{"compound": "tetragonal Ta₄AlW₅", "space_group": "P4/mmm, No. 123", "system": "(001) plane strained biaxially by +1%", "method": "OFR2", "mean density of states in a window of roughly ±0.2 eV centred on EF [states/eV per atom]": 0.682, "energy relative to the unstrained structure [meV atom⁻¹]": 3.415, "average in-plane stress (tensile positive) [GPa]": 4.050}
{"compound": "CaVB4", "space_group": "P6/mmm", "system": "on the lattice of CaNbB4", "method": "WC", "mean density of states in a window of roughly ±0.2 eV centred on EF [states/eV per atom]": 0.424}
{"compound": "tetragonal Mg₂LaPt₂", "space_group": "I4/mmm, No. 139", "method": "HSE03", "mean density of states in a window of roughly ±0.2 eV centred on EF [states/eV per atom]": 0.396}
{"compound": "trigonal Hf₂Ru", "space_group": "P-3m1, No. 164", "method": "r2SCAN-L", "mean density of states in a window of roughly ±0.2 eV centred on EF [states/eV per atom]": 1.255}